SnAuYTe<sub>3</sub> (Cmcm)
functional: r²SCAN+rVV10
5s orbital population per Te atom (occupied states): 1.8
barycentre of the filled part of the Te 5s band referenced to the Fermi energy: -11.51 eV
5p orbital population per Te atom (occupied states): 4.5
barycentre of the filled part of the Te 5p band referenced to the Fermi energy: -2.94 eV

Cs₂TaI₅Cl (I4mm, No. 107)
functional: r²SCAN+rVV10
AFM ordering temperature (T<sub>N</sub>): 13 K
mean-field ordering temperature: 30 K
Curie–Weiss temperature: -30 K
spin wave (SW) bandwidth W<sub>SW</sub>: 16 meV

Hf<sub>4</sub>CN (Imma)
functional: r2SCAN meta-GGA
elastic tensor component C<sub>44</sub>: 117 GPa
elastic tensor component C<sub>55</sub>: 114 GPa
elastic tensor component C<sub>66</sub>: 12.5 GPa

Zn<sub>2</sub>Pt<sub>5</sub>Pd<sub>5</sub> (C2/m)
functional: r2SCAN meta-GGA
density of states at the Fermi level with spin-orbit coupling: 0.94 per eV per atom